Simulation summary

α-cristobalite SiO2(101) with a single-silanol density of 4.9 nm⁻², band of the antisymmetric C-H stretch of CH3 bonded to Al (4 modes per cell) at the reacting site after the step Hf-O-H* + AlMe3 → Hf-O-AlMe2* + CH4 (earlier: HfCl4 binds at O-H and loses Cl as HCl, then H2O replaces the grafted group's Cl with OH, releasing HCl (three times)), lateral cell size 1.6 nm² | PBEsol (remark: such values missed their lab check in r2SCAN+rVV10; the product may have lower forms) | harmonic wavenumber (intensity-weighted mean): 3021 cm-1